- Y₂Ir₂Sn (No. 15): r²SCAN average QTAIM charge of Y 1.71 e, average QTAIM charge of Ir -1.64 e, average QTAIM charge of Sn -0.14 e
- CrPd₅Au₆ (No. 71): r²SCAN average QTAIM charge of Cr 1.05 e, average QTAIM charge of Pd 0.01 e, average QTAIM charge of Au -0.18 e
- SrGeSe2 (Pmc21): r2SCAN+rVV10 average QTAIM charge of Sr 1.49 e, average QTAIM charge of Ge 0.55 e, average QTAIM charge of Se -1.02 e
- TlPt₂Se₃ (No. 164): r²SCAN average QTAIM charge of Tl 0.57 e, average QTAIM charge of Pt -0.01 e, average QTAIM charge of Se -0.19 e
- Er₂GeI₂ (No. 164): r2SCAN+rVV10 average QTAIM charge of Er 1.71 e, average QTAIM charge of Ge -2.03 e, average QTAIM charge of I -0.69 e
- Y8Ge3SeS4 (R-3m): r²SCAN average QTAIM charge of Y 1.77 e, average QTAIM charge of Ge -2.09 e, average QTAIM charge of Se -1.53 e, average QTAIM charge of S -1.58 e
- YSc₂IO₈ (No. 65): r²SCAN average QTAIM charge of Y 2.29 e, average QTAIM charge of Sc 2.13 e, average QTAIM charge of I 3.72 e, average QTAIM charge of O -1.28 e
- Ir2PdZn8 (Immm): r²SCAN average QTAIM charge of Ir -1.13 e, average QTAIM charge of Pd -0.65 e, average QTAIM charge of Zn 0.36 e
- Y4IrCu3 (Pmm2): r²SCAN average QTAIM charge of Y 1.56 e, average QTAIM charge of Ir -2.16 e, average QTAIM charge of Cu -1.35 e
- MgTiCoIr (No. 216): r²SCAN average QTAIM charge of Mg 1.59 e, average QTAIM charge of Ti 1.47 e, average QTAIM charge of Co -0.71 e, average QTAIM charge of Ir -2.36 e
- C₈H₃B₂Br₄MnO₃ (No. 2): r2SCAN+rVV10 average QTAIM charge of Mn 1.05 e, average QTAIM charge of H 0.12 e, average QTAIM charge of B 1.89 e, average QTAIM charge of C 0.10 e, average QTAIM charge of O -1.20 e, average QTAIM charge of Br -0.60 e
- KCuTe (No. 194): r2SCAN+rVV10 average QTAIM charge of K 0.78 e, average QTAIM charge of Cu 0.06 e, average QTAIM charge of Te -0.84 e
- Ni₂RhSn (No. 12): r²SCAN average QTAIM charge of Ni -0.05 e, average QTAIM charge of Rh -0.54 e, average QTAIM charge of Sn 0.64 e
- La₂PdAl₇ (No. 109): r²SCAN average QTAIM charge of La 1.38 e, average QTAIM charge of Pd -2.92 e, average QTAIM charge of Al 0.02 e
- Na₈Si₇O₁₈ (No. 166): r²SCAN average QTAIM charge of Na 0.88 e, average QTAIM charge of Si 3.33 e, average QTAIM charge of O -1.69 e
- CuPSe₂ (No. 62): r²SCAN average QTAIM charge of Cu 0.47 e, average QTAIM charge of P 0.28 e, average QTAIM charge of Se -0.37 e
- Mg₃Pt₂Zn (No. 65): r²SCAN average QTAIM charge of Mg 1.61 e, average QTAIM charge of Pt -2.06 e, average QTAIM charge of Zn -0.70 e
- RhPt (No. 166): r²SCAN average QTAIM charge of Rh 0.14 e, average QTAIM charge of Pt -0.14 e
- Y₆CuBr₁₀ (No. 2): r2SCAN+rVV10 average QTAIM charge of Y 1.76 e, average QTAIM charge of Cu -2.78 e, average QTAIM charge of Br -0.78 e
- Rb₂HgSe₂ (No. 72): r2SCAN+rVV10 average QTAIM charge of Rb 0.80 e, average QTAIM charge of Hg 0.31 e, average QTAIM charge of Se -0.96 e
- Ba₂Pd₆GaSn (No. 12): r²SCAN average QTAIM charge of Ba 1.33 e, average QTAIM charge of Pd -0.56 e, average QTAIM charge of Ga 0.35 e, average QTAIM charge of Sn 0.32 e
- MoFe₄Cu (No. 216): r²SCAN average QTAIM charge of Mo 0.50 e, average QTAIM charge of Fe -0.10 e, average QTAIM charge of Cu -0.12 e
- In₂ThCl₆ (No. 14): r2SCAN+rVV10 average QTAIM charge of In 0.82 e, average QTAIM charge of Th 2.60 e, average QTAIM charge of Cl -0.71 e
- Ba4La2Ti3Nb2O18 (R-3m): r²SCAN average QTAIM charge of Ba 1.59 e, average QTAIM charge of La 2.21 e, average QTAIM charge of Ti 2.33 e, average QTAIM charge of Nb 2.79 e, average QTAIM charge of O -1.30 e
- SrCa4P8 (C2/m): r²SCAN average QTAIM charge of Sr 1.43 e, average QTAIM charge of Ca 1.46 e, average QTAIM charge of P -0.91 e
- Sc3Co8Cu (R3m): r²SCAN average QTAIM charge of Sc 1.50 e, average QTAIM charge of Co -0.54 e, average QTAIM charge of Cu -0.23 e
- ZnBeSe₂ (No. 33): r²SCAN average QTAIM charge of Zn 0.83 e, average QTAIM charge of Be 1.64 e, average QTAIM charge of Se -1.23 e
- Mn₂Ga₅ (No. 127): r²SCAN average QTAIM charge of Mn 0.30 e, average QTAIM charge of Ga -0.12 e
- LaSeS (No. 14): r²SCAN average QTAIM charge of La 1.90 e, average QTAIM charge of Se -0.60 e, average QTAIM charge of S -1.29 e
- GdYW₂Si₂C (No. 8): r²SCAN average QTAIM charge of Gd 1.56 e, average QTAIM charge of Y 1.72 e, average QTAIM charge of W 0.26 e, average QTAIM charge of Si -1.02 e, average QTAIM charge of C -1.77 e
- Cs4SnSiSe6 (Cm): r2SCAN+rVV10 average QTAIM charge of Cs 0.80 e, average QTAIM charge of Sn 1.25 e, average QTAIM charge of Si 2.19 e, average QTAIM charge of Se -1.11 e
- Fe₂Co₃Si (No. 65): r²SCAN average QTAIM charge of Fe 0.36 e, average QTAIM charge of Co -0.28 e, average QTAIM charge of Si 0.11 e